DFT results

- alpha-Al2O3 in R-3c, Ge on Al's site next to a vacancy of Al, charge -1, spin 1/2, about C1 symmetry, nucleus: Al with 6 O at 1.91 to 1.93 Å, part of the defect, 3.75 Å from the atom with the most spin: r2SCAN on HSE06 geometries aluminum-27 nuclear quadrupole coupling eQV_zz/h 3.45 MHz, spin-up minus spin-down electron count in the atom's Voronoi cell 0.000 electrons
- InGaZnO4 with an amorphous structure, O atom (bonded to 1 Ga and 2 Zn; 2.56 Å from the defect) at an O vacancy (charge 0; the missing O was bonded to 1 In, 1 Ga and 2 Zn; nearest metals Ga at 1.8 Å, In at 2.3 Å, Zn at 2.5 Å, Zn at 2.5 Å and Zn at 3.2 Å): r²SCAN (remark: not checked against measurements; a learned potential made the glass; with the core hole its sign may differ) initial-state ΔBE(O 1s) vs. the O mean in the defect-free film -0.47 eV, initial-state ΔBE(O 1s) vs. the same atom without the defect 0.27 eV
- acid dissociation [Hf(OH)4(H2O)2] ⇌ [Hf(OH)5(H2O)]⁻ + H⁺ in water: ωB97M-V/C-PCM//B3LYP-D4 with no outer waters and a literature proton hydration energy (remark: the same calculation in ωB97M-V/SMD missed its lab check) negative base-10 logarithm of the acid dissociation constant at 25 °C 7.8
- amorphous In-Ga-Zn-O (In:Ga:Zn = 2:1:3), In atom (bonded to 5 O; 3.14 Å from the defect) at an O vacancy (charge +2; the missing O was bonded to 2 In and 2 Zn; nearest metals Zn at 2.5 Å, Zn at 2.5 Å, In at 2.5 Å, In at 3.0 Å and Zn at 3.1 Å): HSE06 on r2SCAN geometries (remark: such values missed their lab check, which had only other elements; a learned potential made the glass) indium-115 quadrupolar coupling C_Q 224 MHz
- bulk bcc Mo, stress-free: r2SCAN+rVV10 (remark: not checked against measurements) lattice constant a 3.140 Å
- ordered Hf0.5Zr0.5O2 in Pc, Y_{Hf}, total magnetic moment 2 μB for q = +1 and 1 μB for q = 0, metastable configuration at q = 0: HISS (remark: the same atoms are lower as another defect) mass-weighted displacement ΔQ between charge states +1 and 0 3.42 amu^½ Å, max. atomic displacement, +1/0 0.17 Å
- Ru in P63/mmc, free-standing 2.35 nm thick (10-10) film, 20 atomic layers, both faces Ru-terminated and cut 0.78 Å above the next layer, 300 K, current along [0001]: r²SCAN (remark: not checked against measurements; magnetic here, unlike the bulk, perhaps spuriously; functionals differ widely on its moments) ballistic Landauer conductance per unit width at μ − EF = -0.2 eV 36.2 G₀/nm, ballistic Landauer conductance per unit width at μ − EF = -0.1 eV 34.0 G₀/nm, ballistic Landauer conductance per unit width at μ − EF = +0.1 eV 32.2 G₀/nm, ballistic Landauer conductance per unit width at μ − EF = +0.2 eV 31.9 G₀/nm
- amorphous SiO2 film surface with an areal OH density of 4.1/nm², bis(cyclopentadienyl)dimethylhafnium adsorbed on a full inhibitor layer of (dimethylamino)trimethylsilane (bound by SiMe3(NMe2) + H* → SiC3H9* + C2H7N; 2.8 per nm²), less one molecule per cell,, cell footprint 1.45 nm²: ωB97M-V//r2SCAN+rVV10 (remark: not checked against measurements; one patch of a glass that a learned potential made; the slab has a lower form) adsorption energy for molecular (undissociated) adsorption, negative if favorable -0.89 eV
- H-terminated Si(100)-(2×1), one H per dimer atom, etch step (*Si)2(*SiH)SiH + F2(g) → (*Si)(*SiH)SiHF + *SiF (F2 breaking the Si-Si back bond), simulation cell with a 1.18 nm² cross-section parallel to the surface: HSE06-D3(BJ)//r2SCAN+rVV10 (remark: not checked against measurements) ΔE_rxn (separated reactants → product) -6.69 eV, energy change of reaction from isolated reactants to product, best site found -6.75 eV
- gas-phase reaction AuMe3(NMe3) → AuMe3 + NMe3: r2SCAN-D4//PBE0-D3(BJ) (remark: this method missed its lab check) bond dissociation enthalpy, ΔH_298 114.9 kJ mol⁻¹
- β-Si3N4(0001) with 6.0 OH and 6.0 NH per nm², after replacing 2.0 OH per nm² by Cl, 1.50 nm² cell: HSE06//r2SCAN+rVV10 (remark: the starting surface has a lower form) surface-modification-induced change in vacuum level relative to the electrostatic potential at the slab center -0.11 eV
- free-standing HfO2 slab (parent phase: polar orthorhombic Pca21, orientation: (101), cation layers: 8), polar along c, each face carrying 2 × 2 F in place of 2 O per 36 Å²: LDA on r2SCAN+rVV10 geometries (remark: not checked against measurements; includes the effect of the field from its faces' net charge; it may have no barrier to the lower form; only metastable) area-normalized excess energy ΔE/2A (average of both faces, relative to the crystal and free HF and H2O at 0 K) -0.138 J/m^2, total energy referenced to the monoclinic (P21/c) bulk crystal and isolated HF and H2O at T = 0 K 9.3 meV per cation, reaction energy relative to the bare film per O replaced by 2 F, consuming HF and releasing H2O (negative if favorable) -2.663 eV